[SevenNet-l3i5 (machine-learned potential)] rhombohedral Al4AgGdGe2 (R-3m): minimum optical phonon frequency ω_min at the Γ point (imaginary modes negative) = 38.56 cm⁻¹
[PET-OMAD-S+D3(BJ) (machine-learned potential)] tetragonal BiSrK (P4/nmm): minimum optical phonon frequency ω_min at the Γ point (imaginary modes negative) = 44.64 cm⁻¹
[N12] monoclinic Zn3BeS3Se (Cm): minimum optical phonon frequency ω_min at the Γ point (imaginary modes negative) = 71.82 cm⁻¹
[PBEsol] rhombohedral AlBi2TiO6 (R3): minimum optical phonon frequency ω_min at the Γ point (imaginary modes negative) = 72.22 cm⁻¹
[MACE-MPA-0 (machine-learned potential)] tetragonal AlCo6Ni (P4/mmm): minimum optical phonon frequency ω_min at the Γ point (imaginary modes negative) = 140.8 cm⁻¹
[PET-OMAD-S+D3(BJ) (machine-learned potential)] orthorhombic VNb2TaN4 (Pmm2): minimum optical phonon frequency ω_min at the Γ point (imaginary modes negative) = 176.8 cm⁻¹
[MEAM (force field)] hexagonal CuPt5 (P-62m): minimum optical phonon frequency ω_min at the Γ point (imaginary modes negative) = 78.92 cm⁻¹
[BLYP] cubic BiPtMgLi (F-43m): minimum optical phonon frequency ω_min at the Γ point (imaginary modes negative) = 59.44 cm⁻¹
[PBEsol] V5Pb (Cmmm): minimum optical phonon frequency ω_min at the Γ point (imaginary modes negative) = 110.3 cm⁻¹
[PET-MAD-S 1.6 (machine-learned potential)] RaMgSbH (P3m1): minimum optical phonon frequency ω_min at the Γ point (imaginary modes negative) = 71.97 cm⁻¹
[rVV10] triclinic C20H18F2N2O4 (P-1): minimum optical phonon frequency ω_min at the Γ point (imaginary modes negative) = 43.19 cm⁻¹
[r²SCAN] MnFe2Cd (P4/mmm): minimum optical phonon frequency ω_min at the Γ point (imaginary modes negative) = 126.9 cm⁻¹
[PBEsol] tetragonal CoSc2Mg (P4/mmm): minimum optical phonon frequency ω_min at the Γ point (imaginary modes negative) = 130.6 cm⁻¹
[PET-OMat-S (machine-learned potential)] rhombohedral Ga3In4P3As4 (R3m): minimum optical phonon frequency ω_min at the Γ point (imaginary modes negative) = 28.43 cm⁻¹
[PET-OMat-S (machine-learned potential)] orthorhombic NbW2Ta3 (Cmmm): minimum optical phonon frequency ω_min at the Γ point (imaginary modes negative) = 99.90 cm⁻¹
[HSE12s] YLuIn2Al4 (P4/mmm): minimum optical phonon frequency ω_min at the Γ point (imaginary modes negative) = 82.49 cm⁻¹
[r2SCAN+D3(BJ)] triclinic C9H8BrNO (P-1), pressurized to 6 GPa: minimum optical phonon frequency ω_min at the Γ point (imaginary modes negative) = 77.68 cm⁻¹
[PET-OMat-S (machine-learned potential)] FePt4Co4 (I4/mmm): minimum optical phonon frequency ω_min at the Γ point (imaginary modes negative) = 86.82 cm⁻¹
[PBEsol] tetragonal In5IrHf (P4/mmm): minimum optical phonon frequency ω_min at the Γ point (imaginary modes negative) = 61.69 cm⁻¹
[WC] L12-ordered Cu3Ag: minimum optical phonon frequency ω_min at the Γ point (imaginary modes negative) = 141.1 cm⁻¹
[MACE-MPA-0+D3(BJ) (machine-learned potential)] monoclinic Cu2InYTe4 (P2/m): minimum optical phonon frequency ω_min at the Γ point (imaginary modes negative) = 10.81 cm⁻¹
[PET-OMat-S (machine-learned potential)] tetragonal W2Ti5 (I4/mmm): minimum optical phonon frequency ω_min at the Γ point (imaginary modes negative) = 76.77 cm⁻¹
[PBEsol] rhombohedral AlAg2NaCl6 (R3): minimum optical phonon frequency ω_min at the Γ point (imaginary modes negative) = 36.23 cm⁻¹, one-third of the trace of the high-frequency dielectric tensor = 3.601, isotropically averaged refractive index n(λ → ∞) = 1.897, Δn (n_e − n_o) = -0.053
[PET-OMat-S (machine-learned potential)] orthorhombic Ca3SrS4 (Cmmm): minimum optical phonon frequency ω_min at the Γ point (imaginary modes negative) = 105.5 cm⁻¹